Computed values

Formula	Space group	Case	Functional	Result
C8H6Se2	P21/c, no. 14	under 3 GPa	r2SCAN+D3(BJ)	hole mass (harmonic mean over directions) 1.565 m_e
Hf5Zr3Pt2Cu2	Cm, no. 8	-	r2SCAN	shortest distance from Cu to its first shell of neighbours 2.826 Å; longest distance from Cu to its first shell of neighbours 3.261 Å
Cd3Zn5Se4Te4	R3m, no. 160	-	HSE06	theoretical band gap 0.93 eV
InGa3As3Sb	R3m, no. 160	-	MACE-MPA-0 (machine-learned potential)	shear modulus (Hill average) 20.77 GPa; Young's modulus (Hill average) 54.43 GPa; elastic constant C11 76.98 GPa; elastic constant C12 29.94 GPa; elastic constant C13 30.07 GPa; elastic constant C33 98.89 GPa